Σ9 (221)[1-10] symmetric tilt grain boundary in diamond-cubic C
functional: r2SCAN meta-GGA
remark: from thin grains and few k-points, so it can be tenths of an eV off
energy of the highest occupied state relative to the bulk valence-band top: -0.18 eV
lowest unoccupied level relative to the bulk conduction band minimum: -0.06 eV